Simulation summary

rSCAN predicts that BaSrZn2 (P4/mmm) has an average DOS within approximately ±0.2 eV of the Fermi level of 0.658 states/eV per atom and a ⟨vF⟩ of 4.981 10⁵ m/s. HISS predicts that CuPO2 (I-42d) (remark: doubtful: it relaxed to a cell whose proportions differ from the given one's by over 8%) has a calculated VBM–CBM gap of 0.0 eV. rVV10 gives Hf2Te2SeS7 (P1) a mh* (harmonic average over directions) of 0.221 m_e, a polycrystalline shear modulus in the Voigt-Reuss-Hill approximation of 22.36 GPa, a Young's modulus E in the Hill approximation of 55.32 GPa, a highest Γ-point phonon frequency of the simulation cell of 305.9 cm⁻¹, an alloy formation enthalpy from the C2/m parent compounds HfTeSe4 and HfTeS4 of -5.808 meV per atom and a Hill-averaged Poisson ratio of 0.237. r2SCAN+rVV10 predicts that Ba2V3O9 (P21) (+0.5% biaxial strain in the (001) plane) has a magnetic moment per atom of 0.1 μB per atom. WC predicts that MgSn8 (I4/mmm) (on the lattice of MgIn8) (remark: doubtful) has an average DOS within approximately ±0.2 eV of the Fermi level of 0.543 states/eV per atom. GW (G0W0 from r2SCAN) gives HgCd3S2Se2 (Pmm2) a calculated VBM–CBM gap of 1.1 eV. PET-MAD-S 1.6 (machine-learned potential) predicts that Zr3TiIn2C2 (P3m1) has a cell volume per atom of 18 Å^3/atom. LDA predicts that Rh3ZnGa2 (P4/mmm) has an average DOS within approximately ±0.2 eV of the Fermi level of 0.221 states/eV per atom.